Formula, System, Theory, Remark, Relative energy (wurtzite phase = 0) [meV per formula unit]
"ZnO:Hf with compensating cation vacancies, layered hexagonal with the layers fixed flat, cation-site fractions 4.17% Hf and 4.17% vacant", "unstressed, disorder represented by a single Zn44Hf2O48 quasirandom cell", DFT (r2SCAN), not checked against measurements, 80.3
layered hexagonal (held flat) Zn0.67Mg0.33O with Se on 2.08% of the anion sites, "stress-free, one quasi-random Zn32Mg16O47Se cell", DFT (LDA), not checked against measurements, 71.6
rock salt AlN with Be on 25% of the cation sites and Ge on 25% of the cation sites, "stress-free, one quasi-random Al24Be12Ge12N48 cell", DFT (PBEsol), the same calculation in r2SCAN+rVV10 missed its lab check, 503.4
rock salt ZnO with In on 12.5% of the cation sites and compensating vacancies on 6.25% of the cation sites, "stress-free, one quasi-random Zn39In6O48 cell", r2SCAN+rVV10, this method missed its lab check, 42.0
"sphalerite-structure GaN:(Sr,Hf) with 4.17 at.% Sr and 4.17 at.% Hf relative to all cations", "unstressed, disorder represented by a single Ga44Sr2Hf2N48 quasirandom cell", DFT (PBEsol), not checked against measurements, 33.6
"sphalerite-structure AlN:(Li,Ta) with 12.5 at.% Li and 12.5 at.% Ta relative to all cations", "unstressed, disorder represented by a single Al36Li6Ta6N48 quasirandom cell", DFT (PBEsol), not checked against measurements, -7.2
"layered hexagonal phase of AlN containing lithium at 2.08% and silicon at 4.17% of the cation sites, constrained to stay flat", "unstressed, disorder represented by a single Al45Si2LiN48 quasirandom cell", DFT (PBEsol), not checked against measurements, 182.9
"Zn0.67Mg0.33O:In with compensating cation vacancies, layered hexagonal with the layers fixed flat, cation-site fractions 8.33% In and 4.17% vacant", "unstressed, disorder represented by a single Zn26Mg16In4O48 quasirandom cell", HSE06 on r2SCAN+rVV10 geometries, not checked against measurements, 8.5